Simulation summary

Task: estimate the HSE06 result for P on Se's site in cristobalite-like GeSe2 [I-42d] (remark: the host's gap may be too narrow; not checked against measurements).
Answer: transition level ε(0/1+) measured from the VBM 0.58 eV, donor ionization energy (0/1+) 1.89 eV, acceptor ionization energy (1-/0) 1.17 eV and transition level ε(1-/0) measured down from the CBM 1.31 eV

Task: estimate the r2SCAN with HSE06 band edges result for O-site As in tetragonal barium titanate [#99] (lattice site of multiplicity 1 and Wyckoff letter b, bonded to 2 Ti, bond lengths averaging 2.05 Å) (remark: the perfect host is probably unstable at 0 K; an unsure finite-size correction; the host's gap is unsure; this method missed its lab check).
Answer: transition level ε(3+/5+) measured from the VBM 1.53 eV and transition level ε(3+/5+) measured down from the CBM 1.78 eV

Q: What does DD-RSH-CAM give for Ga-site Re in gallium nitride (remark: spin-orbit coupling matters here, and is left out; less sure for a partly filled d or f shell)?
A: The transition level ε(0/1+) measured from the VBM is 3.23 eV and the donor ionization energy (0/1+) is 0.40 eV.

Q: What does dielectric-dependent range-separated hybrid r2SCAN give for Ge at the S site of monolayer GeS in its puckered, phosphorene-type phase (free-standing) (remark: the defect holds the carrier little better than the perfect sheet does; an unsure charge correction; such values missed their lab check)?
A: The transition level ε(1+/2+) measured from the VBM is -0.25 eV, the transition level ε(1+/2+) measured down from the CBM is 3.71 eV and the ε(+2/+1) vs. vacuum is -6.39 eV.